First-principles data

Compound, System, Method, Remark, "E_B(F 1s) − E_B(F 1s, F bonded to Mo in MoF₆ gas) [eV]"
bare monoclinic HfO2(001), "F atom (bonded to Mo; F-Mo 1.84 Å) of intact adsorbed MoF6, coverage 0.95 per nm²", HSE06 ΔSCF on r²SCAN+rVV10 geometries, "not checked against measurements; the surface is metastable, as it has a lower form; partly dissociated, with a bond stretched by over 18%; at best metastable, as a reacted form is lower; a bond of the surface opens; less sure, as electrons probably drifted into a level that the hole pulls down", -2.52